Simulation summary

Formula, Symmetry, Case, Method, Remark, Result
V₂MoO₈, #3, -, r²SCAN, -, mean electron effective mass 1.01 m_e
rock-salt CaSe, #225, "(110)-oriented surface, film 8.4 angstroms in thickness", SevenNet-l3i5+D3(BJ) (machine-learned potential), -, surface energy 1.01 J/m2
LiCaMg₃B₃N₆, #166, -, PET-OMat-S (machine-learned potential), -, formation energy -0.93 eV/atom
KS, P-62m, "Br substituting for S (site 2 of 2), 5.56% Br", r²SCAN, "doubtful: the run may have ended in a false, metastable or unconverged electronic or spin state", net spin moment of the cell 0.001 μB; largest spin moment on one atom 0.000 μB
In2Al5AsSb6, P1, "neutral In vacancy (site 2 of 2), 28-atom cell, from the pure elements", GGA-PBEsol, -, formation energy 2.29 eV
Co₂NiSi₆, #71, "(100)-oriented surface, film 3.8 angstroms in thickness", GGA-PBEsol, -, density of states within about 0.2 eV of the Fermi level 0.518 states/eV per atom
Si₆Ge₅Sn, #156, "point defect Geᵢ×, 36-atom supercell", r²SCAN, -, theoretical gap between filled and empty levels 0.000 eV
full-Heusler Co₂MnGa, -, "point defect V(Co)×, 32-atom supercell", GGA-PBEsol, -, density of states within about 0.4 eV of the Fermi level 0.855 states/eV per atom; spin polarisation near the Fermi level 43.91 %; largest spin moment on one atom 2.742 μB